MgCuAs [P4/nmm] | r2SCAN | rms displacement along one axis at 0 K (Mg) 0.062 Å | rms displacement along one axis at 0 K (Cu) 0.054 Å | rms displacement along one axis at 0 K (As) 0.042 Å